r2SCAN + SOC gives Eu2TeF2 (I4/mmm) a MAE density of -3.01 MJ/m³ and a magnetic anisotropy energy (MAE) of -1.0 meV per magnetic atom.